r²SCAN+rVV10 run on C12H26Cl2N2O2 in P-1, No. 2 finished: c_V(298 K) = 1.12 J g⁻¹ K⁻¹
r²SCAN+U run on Mn3Cr3O8 in C2/m, No. 12 finished: c_V(298 K) = 0.580 J g⁻¹ K⁻¹
r²SCAN+U run on MgV5O12 in P1 finished: c_V(298 K) = 0.694 J g⁻¹ K⁻¹
DFT (r2SCAN) run on Ba3LaIrO6 in R-3c, No. 167 finished: c_V(298 K) = 0.283 J g⁻¹ K⁻¹
DFT (r2SCAN) run on GdVO4 in I41/amd finished: c_V(298 K) = 0.410 J g⁻¹ K⁻¹
DFT (r2SCAN) run on Ba2CaC6O6N6 in R-3, No. 148 finished: c_V(298 K) = 0.510 J g⁻¹ K⁻¹
r²SCAN+U run on La2Ni2O5 in C2/c finished: c_V(298 K) = 0.386 J g⁻¹ K⁻¹
DFT (r2SCAN) run on sederholmite (NiSe) finished: c_V(298 K) = 0.345 J g⁻¹ K⁻¹